crystal & case & method & remark & longitudinal sound velocity v$_{33}$^D [km s⁻¹] \\
\hline
wurtzite AlN with 4.17% In and 4.17% Lu on the cation sublattice & σ = 0, single SQS configuration, Al$_{44}$In$_{2}$Lu$_{2}$N$_{48}$ & HSE & - & 9.82 \\
wurtzite Ga$_{0.75}$Sc$_{0.25}$N doped with 12.5% In on the cation sites & σ = 0, single SQS configuration, Ga$_{30}$Sc$_{12}$In$_{6}$N$_{48}$ & GGA-PBEsol & not checked against measurements & 6.84 \\
wurtzite GaN with 16.7% Zn and 16.7% Zr on the cation sublattice & film orientation (0001), +2% biaxial strain, Ga$_{32}$Zn$_{8}$Zr$_{8}$N$_{48}$ simulation cell, one quasi-random structure & GGA-PBEsol & not checked against measurements & 6.58 \\
wurtzite Al$_{0.75}$Sc$_{0.25}$N doped with 12.5% Gd on the cation sites & σ = 0, single SQS configuration, Al$_{30}$Sc$_{12}$Gd$_{6}$N$_{48}$ & r²SCAN & - & 7.79 \\
wurtzite AlN with 4.17% Zn and 4.17% Hf on the cation sublattice & σ = 0, single SQS configuration, Al$_{44}$Zn$_{2}$Hf$_{2}$N$_{48}$ & DFT-LDA & - & 9.80 \\
wurtzite BeO with Zn on 16.7% of the cation sites & stress-free, one quasi-random Be40Zn8O48 cell & GGA-PBEsol & not checked against measurements & 10.28 \\
hexagonal wurtzite Al$_{0.75}$Sc$_{0.25}$N having Mg on 18.8% of its cation sites and compensating vacancies on 6.25% of its N sites & σ = 0, single SQS configuration, Al$_{27}$Sc$_{12}$Mg$_{9}$N$_{45}$ & HSE & - & 7.43 \\
wurtzite AlN doped with 33.3% Gd on the cation sites & film orientation (0001), +2% biaxial strain, Al$_{32}$Gd$_{16}$N$_{48}$ simulation cell, one quasi-random structure & GGA-PBEsol & not checked against measurements & 6.65 \\
wurtzite Al$_{0.83}$Sc$_{0.17}$N doped with 8.33% Gd on the cation sites & σ = 0, single SQS configuration, Al$_{36}$Sc$_{8}$Gd$_{4}$N$_{48}$ & HSE & - & 8.61 \\
wurtzite AlN with 8.33% Ga and 8.33% La on the cation sublattice & σ = 0, single SQS configuration, Al$_{40}$Ga$_{4}$La$_{4}$N$_{48}$ & DFT-LDA & - & 9.26 \\
wurtzite Al0.83Sc0.17N with In on 8.33% of the cation sites & stress-free, one quasi-random Al36Sc8In4N48 cell & r²SCAN & - & 9.19 \\
wurtzite AlN with B on 16.7% of the cation sites & (0001) film at -2% biaxial strain, one quasi-random Al40B8N48 cell & r2SCAN+rVV10 & not checked against measurements; linear only in small strains & 9.97 \\
wurtzite GaN doped with 8.33% Y on the cation sites & σ = 0, single SQS configuration, Ga$_{44}$Y$_{4}$N$_{48}$ & r2SCAN+rVV10 & not checked against measurements & 7.57 \\
wurtzite GaN with 16.7% Mg and 16.7% Ge on the cation sublattice & σ = 0, single SQS configuration, Ga$_{32}$Mg$_{8}$Ge$_{8}$N$_{48}$ & DFT-LDA & not checked against measurements & 7.98 \\
wurtzite AlN with P on 8.33% of the anion sites & stress-free, Al48P4N44 cell & r2SCAN+rVV10 & - & 10.96 \\
wurtzite AlN doped with 25% Nd on the cation sites & σ = 0, single SQS configuration, Al$_{36}$Nd$_{12}$N$_{48}$ & r2SCAN+rVV10 & - & 7.87 \\
wurtzite AlN with 8.33% In and 8.33% Lu on the cation sublattice & σ = 0, single SQS configuration, Al$_{40}$In$_{4}$Lu$_{4}$N$_{48}$ & r²SCAN & - & 8.88 \\
wurtzite Ga$_{0.75}$Sc$_{0.25}$N doped with 2.08% In on the cation sites & σ = 0, single SQS configuration, Ga$_{35}$Sc$_{12}$InN$_{48}$ & GGA-PBEsol & not checked against measurements & 7.11 \\